GGA-PBEsol gives tetragonal MgZnC [P4₂22] a threshold energy for strong absorption (10 per micrometer) of 1.944 eV, a reflectivity R(λ = 589 nm) of 35.05 %, a real refractive index (589 nm) of 3.809, a k at 589 nm of 0.575, a real refractive index (193 nm) of 1.797 and a k at 193 nm of 2.783. GGA-PBEsol predicts that Ge [P43212] (+3% biaxial strain in the (100) plane, other dimensions held) has a threshold energy for strong absorption (10 per micrometer) of 0.942 eV, a reflectivity R(λ = 589 nm) of 64.83 %, a real refractive index (589 nm) of 5.288, a k at 589 nm of 4.539, a real refractive index (193 nm) of 0.748 and a k at 193 nm of 2.400. Experiment gives unstrained Ge (Fd-3m) a refractive index of 4.2 (at 2100 nm). SCAN+rVV10 predicts that La2BiAlO6 [I4/m] has a threshold energy for strong absorption (10 per micrometer) of 3.641 eV, a reflectivity R(λ = 589 nm) of 17.00 %, a real refractive index (589 nm) of 2.403, a k at 589 nm of 0.000, a real refractive index (193 nm) of 2.328 and a k at 193 nm of 1.325. rev-vdW-DF2 predicts that PbSe [I4/mmm] has a threshold energy for strong absorption (10 per micrometer) of 1.299 eV, a reflectivity R(λ = 589 nm) of 53.82 %, a real refractive index (589 nm) of 5.631, a k at 589 nm of 2.192, a real refractive index (193 nm) of 1.237 and a k at 193 nm of 1.133. When PbSe (Fm-3m) is measured, the refractive index is 4.59 (at 3000 nm, 298 K, reflection coefficient). revTPSS gives monoclinic PbGe₃Te₄ [Pm] (remark: doubtful: the cells may differ in a second way, such as a distortion that only some of them made, so their differences needn't come from the stated change) a threshold energy for strong absorption (10 per micrometer) of 1.025 eV, a reflectivity R(λ = 589 nm) of 60.83 %, a real refractive index (589 nm) of 4.985, a k at 589 nm of 3.885, a real refractive index (193 nm) of 0.859 and a k at 193 nm of 1.888. GGA-PBEsol gives rhombohedral Pb₃ZnSTe₃ [R3m] a threshold energy for strong absorption (10 per micrometer) of 1.609 eV, a reflectivity R(λ = 589 nm) of 37.25 %, a real refractive index (589 nm) of 3.841, a k at 589 nm of 1.024, a real refractive index (193 nm) of 0.992 and a k at 193 nm of 1.808. HSE predicts that orthorhombic CuCd₂GaS₄ [Pmn2₁] (on the lattice of CuCd2GaSe4) has a threshold energy for strong absorption (10 per micrometer) of 3.112 eV, a reflectivity R(λ = 589 nm) of 19.46 %, a real refractive index (589 nm) of 2.529, a real refractive index (193 nm) of 2.074 and a k at 193 nm of 1.567. TM predicts that monoclinic silver tantalate (AgTaO₃) [C2/m] has a threshold energy for strong absorption (10 per micrometer) of 3.222 eV, a reflectivity R(λ = 589 nm) of 19.29 %, a real refractive index (589 nm) of 2.566, a k at 589 nm of 0.010, a real refractive index (193 nm) of 2.057 and a k at 193 nm of 1.320. r²SCAN gives tetragonal Li₂TlCl₅ [I4mm] a threshold energy for strong absorption (10 per micrometer) of 3.328 eV, a reflectivity R(λ = 589 nm) of 6.683 %, a real refractive index (589 nm) of 1.697, a k at 589 nm of 0.000, a real refractive index (193 nm) of 1.496 and a k at 193 nm of 0.009. MGGAC predicts that tetragonal Sr₂OTe [P4/nmm] (at 6 GPa) has a threshold energy for strong absorption (10 per micrometer) of 3.740 eV, a reflectivity R(λ = 589 nm) of 14.84 %, a real refractive index (589 nm) of 2.253, a k at 589 nm of 0.000, a real refractive index (193 nm) of 2.381 and a k at 193 nm of 1.102. r²SCAN predicts that monoclinic Ca₄Al₂Ge₂AsP [Pm] (on the lattice of Sr4Al2Ge2AsP) has a threshold energy for strong absorption (10 per micrometer) of 1.062 eV, a reflectivity R(λ = 589 nm) of 38.50 %, a real refractive index (589 nm) of 3.720, a real refractive index (193 nm) of 1.106 and a k at 193 nm of 1.838. GGA-PBEsol gives BaNiS2O8 [R-3] a threshold energy for strong absorption (10 per micrometer) of 3.167 eV, a reflectivity R(λ = 589 nm) of 9.312 %, a real refractive index (589 nm) of 1.878, a k at 589 nm of 0.008, a real refractive index (193 nm) of 2.030 and a k at 193 nm of 0.157.